Computed values

Calculations on the IrSb2(010) surface (space group P21/c) (film thickness 6.6 Å) with GGA-PBEsol yield an EA of 4.51 eV.
Calculations on a sheet of MgBi2Te4 with SG4 yield an EA of 3.94 eV.
Calculations on the InAl4P4As(11-20) surface (space group R3m) (film thickness 4.0 Å) with LAK yield an EA of 3.52 eV.
Calculations on the FrRb4H5(100) surface (space group Immm) (film thickness 4.2 Å) with HSE06 hybrid DFT yield an EA of 0.79 eV.
With HSE06 hybrid DFT, we obtain for the KNaZnO2(001) surface (space group C2/c) (film thickness 4.4 Å) an EA of 1.50 eV.
Calculations on the Ca5MnP4(010) surface (space group Cm) (film thickness 4.0 Å) with HSE06 hybrid DFT (remark: not the ground state) yield an EA of 2.15 eV.
Calculations on the half-Heusler TiIrAs(110) surface (film thickness 4.2 Å) with HSE06 hybrid DFT yield an EA of 3.74 eV.
Calculations on the TiSiO4(001) surface (space group P21/c) (film thickness 9.5 Å) with LAK yield an EA of 4.18 eV.
Calculations on the (100) surface of Cs2TlVSe4 (space group I-42m) (12.7 Å film) with DFT-LDA yield an EA of 4.02 eV.
Calculations on the BaCuO2(10-10) surface (space group P3121) (film thickness 6.5 Å) with r2SCAN meta-GGA yield an EA of 2.12 eV.
Calculations on the BaAlSiF(100) surface (space group P4/nmm) (film thickness 12.6 Å) with HSE06 hybrid DFT yield an EA of 3.08 eV.
With TASK, we obtain for the ZnAlAsSe(11-20) surface (space group R3m) (film thickness 4.0 Å) an EA of 2.42 eV.
With GGA-PBEsol, we obtain for a (100) film of AgZn2GaS4 (about 11 Å thick ({110} on the underlying tetragonal axes), with O for the outermost S) an EA of 4.75 eV.
With r2SCAN meta-GGA, we obtain for the B2PSb(11-20) surface (space group R3m) (film thickness 8.6 Å) an EA of 4.69 eV.
Calculations on a sheet of MoSSe (space group Pnnm) (2-layer slab) with HISS+SOC yield an EA of 3.98 eV.
Calculations on the Ba2Zn2SiSn(11-20) surface (space group P-6m2) (film thickness 9.0 Å) with DFT-LDA yield an EA of 2.64 eV.
Calculations on the ordered In0.6Al0.4Sb(11-20) surface (space group R3m) (film thickness 6.8 Å) with WC yield an EA of 4.44 eV.
Calculations on the Ca6SeTe5(010) surface (space group C2/m) (film thickness 13.2 Å) with HSE06 hybrid DFT yield an EA of 2.65 eV.
With DFT-LDA, we obtain for a sheet of VTe2H (space group R3m) (2-layer slab) an EA of 4.39 eV.
Calculations on the Cs2InBiI6(10-10) surface (space group R-3) (film thickness 5.1 Å) with r²SCAN+D3(BJ) yield an EA of 3.89 eV.
With HSE06 hybrid DFT, we obtain for the (100) surface of Mg2Cd3Se2Te3 (space group Imm2) (4.5 Å film) an EA of 3.34 eV.
With WC, we obtain for the (11-20) surface of KBiSSe (space group R3m) (10.4 Å film) an EA of 3.14 eV.
With HISS, we obtain for the Pb2Ti3O8(110) surface (space group C2/m) (film thickness 10.6 Å) an EA of 2.28 eV.
With HISS+SOC, we obtain for the AgCdAlTe3(010) surface (space group Cm) (film thickness 6.6 Å) an EA of 3.91 eV.